Formula	Space group	System	Functional	Remark	Result
rhombohedral Sr4Te3	R-3m	-2.4% uniaxial deformation along [1-100], cell otherwise fixed	GAM	-	energy relative to the unstrained cell 3.955 meV/atom; uniaxial stress, positive in tension -1.023 GPa
FeB4	Pnnm	+3% biaxial strain in the (001) plane	PET-OMat-S (machine-learned potential)	-	energy relative to the unstrained cell 20.54 meV/atom; mean in-plane stress, positive in tension 13.29 GPa
monoclinic MgBe3Ge4P8	C2	-2.25% isotropic strain within the (001) plane	PBEsol	doubtful: two programs disagree under PBEsol	energy relative to the unstrained cell 10.88 meV/atom
rhombohedral Ga7N2P2As3	R3m	sheared by +2.4% between the [0001] and [1-100] axes	PBEsol	-	energy relative to the unstrained cell 1.432 meV/atom; shear stress 1.033 GPa
CoCu2Al4	C2/m	+3% biaxial strain in the (001) plane	MACE-MPA-0 (machine-learned potential)	-	energy relative to the unstrained cell 9.120 meV/atom; mean in-plane stress, positive in tension 3.217 GPa
orthorhombic KInS2	Pna21	(100) plane strained biaxially by +2%, remaining dimensions unchanged	PBEsol	-	energy relative to the unstrained cell 4.806 meV/atom; mean in-plane stress, positive in tension 1.373 GPa
trigonal Li3CeSb2	P-3m1	sheared by +1.2% between the [11-20] and [1-100] axes	MACE-MPA-0 (machine-learned potential)	-	energy relative to the unstrained cell 0.338 meV/atom; shear stress 0.406 GPa
trigonal La2Au6Al	P-3m1	-1.6% uniaxial strain parallel to [0001]	HSE06	doubtful	energy relative to the unstrained cell 1.275 meV/atom
monoclinic In4PbGe3Te4	Pm	+0.75% isotropic strain within the (001) plane	r²SCAN+rVV10	-	energy relative to the unstrained cell 0.893 meV/atom; mean in-plane stress, positive in tension 0.478 GPa
α-tungsten(VI) oxide	P4/nmm	sheared by +6.75% between the [100] and [001] axes	LDA	-	energy relative to the unstrained cell 12.18 meV/atom; shear stress 4.264 GPa
triclinic La2Y3PdPt	P-1	-0.75% isotropic strain within the (001) plane	PET-OMat-S (machine-learned potential)	-	energy relative to the unstrained cell 0.817 meV/atom; mean in-plane stress, positive in tension -0.624 GPa
tetragonal lithium barium orthosilicate	I-42m	+2% isotropic strain within the (100) plane	PBEsol+D3(BJ)	-	energy relative to the unstrained cell 3.923 meV/atom; mean in-plane stress, positive in tension 2.683 GPa
Sc5CoGa4	P4/mmm	-3% biaxial strain in the (001) plane	PBEsol	doubtful	energy relative to the unstrained cell 7.218 meV/atom
alpha-titanium	P63/mmc	sheared by +6.75% between the [0001] and [11-20] axes	GFN1-xTB (tight binding)	-	energy relative to the unstrained cell 11.64 meV/atom; shear stress 3.017 GPa
Ga4BPAs4	Imm2	+2% biaxial strain in the (100) plane	PET-OMAD-S (machine-learned potential)	-	energy relative to the unstrained cell 7.978 meV/atom; mean in-plane stress, positive in tension 3.133 GPa
H-type lanthanum disilicate	P-1	-0.8% uniaxial strain parallel to [010]	r2SCAN	-	energy relative to the unstrained cell 0.410 meV/atom; uniaxial stress, positive in tension -1.249 GPa
Ta8Nb2Pd	C2/m	-0.8% uniaxial strain along [010]	SevenNet-0 (machine-learned potential)	-	energy relative to the unstrained cell 0.231 meV/atom; uniaxial stress, positive in tension -0.518 GPa
tetragonal CuMoFe2Pt4	P4/mmm	+0.75% isotropic strain within the (001) plane	EAM (force field)	-	energy relative to the unstrained cell 0.523 meV/atom; mean in-plane stress, positive in tension 0.772 GPa
monoclinic CdSn5Te6	C2/m	+3% isotropic strain within the (001) plane	BLYP	-	energy relative to the unstrained cell 10.30 meV/atom; mean in-plane stress, positive in tension 1.462 GPa
tetragonal PdNiAu6	I4/mmm	+1% isotropic strain within the (001) plane	EAM (force field)	-	energy relative to the unstrained cell 0.854 meV/atom; mean in-plane stress, positive in tension 0.824 GPa
cubic K2TaBr6	Fm-3m	(001) plane strained biaxially by +1.5%, remaining dimensions unchanged	PET-MAD-S 1.6 (machine-learned potential)	-	energy relative to the unstrained cell 1.319 meV/atom; mean in-plane stress, positive in tension 0.425 GPa
Ti2Rh	I4/mmm	-1.5% uniaxial strain along [001]	SevenNet-l3i5 (machine-learned potential)	-	energy relative to the unstrained cell 0.746 meV/atom; uniaxial stress, positive in tension -1.030 GPa
orthorhombic BaCu3O4	Cmmm	-2.25% uniaxial deformation along [100], cell otherwise fixed	PET-OMat-S (machine-learned potential)	-	energy relative to the unstrained cell 6.023 meV/atom; uniaxial stress, positive in tension -5.601 GPa
TiAu4	Pnma	+1.5% biaxial strain in the (001) plane, other dimensions held	MACE-MPA-0 (machine-learned potential)	-	energy relative to the unstrained cell 7.580 meV/atom; mean in-plane stress, positive in tension 4.410 GPa